First-principles data

Formula	Symmetry	Case	Theory	Remark	Result	measured
Au	No. 225	-	revTPSS	-	density of states within about 0.2 eV of the Fermi energy 0.279 states/eV per atom; mean Fermi velocity ⟨v$_{F}$⟩ 13.59 10⁵ m/s; G$_{H}$ 29.94 GPa; VRH-averaged elastic modulus E 85.00 GPa; C$_{11}$ 197.9 GPa; C$_{12}$ 165.7 GPa	shear modulus = 27 GPa (polycrystal, pure, annealed), Young's modulus = 79 GPa (annealed), C11 = 192.5 GPa (single crystal), C12 = 161 GPa (single crystal, 298 K)
NbHfCN	No. 156	-	LDA	-	density of states within about 0.2 eV of the Fermi energy 0.178 states/eV per atom; mean Fermi velocity ⟨v$_{F}$⟩ 4.687 10⁵ m/s	-
SrBi2	Cmcm	on the lattice of CaBi2	r2SCAN	doubtful	density of states within about 0.2 eV of the Fermi energy 0.351 states/eV per atom	-
NiCoMn$_{2}$	No. 123	+2.4% [100]/[001] shear strain	PBEsol	-	density of states within about 0.2 eV of the Fermi energy 0.855 states/eV per atom; mean Fermi velocity ⟨v$_{F}$⟩ 2.563 10⁵ m/s; spin polarization around the Fermi energy 39.88 %; largest atomic spin magnetic moment 3.171 Bohr magnetons; strain-induced change in total energy 2.307 meV per atom; shear stress 2.744 GPa	-